compound, system, method, remark, result
fluorine-functionalized amorphous HfO2 at a coverage of 6.7 F/nm², "(dimethylamino)trimethylsilane adsorbed, 1.19 nm² cell", ωB97M-V//r2SCAN+rVV10, not checked against measurements; one patch of a glass that a learned potential made; the slab has a lower form, molecular adsorption energy (negative if bound) -1.67 eV
single gas-phase pair of neutral Nb and Au atoms, "lowest electronic state found, head-on collision, by centre-of-mass energy", scalar-relativistic PBE0, not checked against measurements, classical turning point at 1000 eV 0.729 Å; classical turning point at 3000 eV 0.533 Å